Compound & System & Method & Remark & Result \\
\hline
adsorbate-free α-Al$_2$O$_3$(0001) & ordered monolayer of the carboxylic acid C12H22O2 (R-COOH → RCOO* + H*, R = undec-10-enyl, H* on a surface anion) & rev-vdW-DF2 & this kind of calculation missed its lab check & grafting density giving the lowest per-molecule energy (of 2.56, 3.41 and 5.11) 3.41 molecules/nm² \\
adsorbate-free Cu(111) surface & ordered monolayer of the alkyne C20H38 (R-C≡CH → RCC* + ½ H2, R = octadecyl) & BEEF-vdW on rev-vdW-DF2 geometries & this kind of calculation missed its lab check & grafting density giving the lowest per-molecule energy (of 3.64, 4.55 and 5.21) 3.64 molecules/nm² \\